* Zn2RuTm3 [P-3m1, no. 164]: r2SCAN volume 20.1 Å³ per atom
* SiO2 [I-42d]: an optimally tuned hybrid calculated band gap 10.46 eV [observed: SiO2 (phase not stated): band gap 9.0 eV (indirect)]
* Sn16InBe15P32 [P-4, no. 81]: r2SCAN net moment 0.00 μB per atom
* AuLaSb2 [P4/nmm, no. 129]: r²SCAN+rVV10 net moment 0.00 μB per atom
* MoScO2 [P2/c, no. 13]: r2SCAN largest atomic moment 1.59 μB, magnetisation 0.00 T, size of the spin polarisation at Fermi level 0.00 %, lead of parallel spins over the best other order -278 meV per magnetic atom
* Bi12GeO20 [I23, no. 197]: r2SCAN energy of a vacancy of O in a face 2.98 eV
* Sc4As3Se [Cmmm]: r2SCAN energy of formation -1.70 eV per atom
* Sc3AlN2 [P63/mmc]: HSE06 density 3.63 g/cm³, energy above competing phases 46 meV/atom
* YPd2Ga2 [P4/nmm], no spin: r2SCAN density 7.99 g/cm³, cohesive energy 4.44 eV/atom, states at Fermi level 0.616 per eV per atom
* CdAlSbSe [R3m]: an optimally tuned hybrid (PBE-based) tuned share of exact exchange at short range 29.9 %, spread of the Wannier function that it's tuned on 3.84 Å²
* InCa2N [Cmcm, no. 63]: r2SCAN shear modulus 33 GPa, Young's modulus 81 GPa
* chromium vanadate-III: r²SCAN+rVV10 largest atomic moment 2.33 μB, magnetisation 0.00 T, lead of parallel spins over the best other order -19 meV per magnetic atom [observed: ordered moment 2.1 μB (for Cr, 4.2 K)]
* Ni3Mg2Si Laves phase(11-23) surface, no spin: r²SCAN+rVV10 work function 4.30 eV
* α-AgVO3 [C2/c]: HSE06 calculated least direct gap 3.36 eV
* Sn4CaTe5(10-17) surface [R-3m, no. 166]: r²SCAN+rVV10 surface energy 0.38 J/m²
* NaWO3 [Pm-3m], (211) surface: r2SCAN surface energy 1.45 J/m²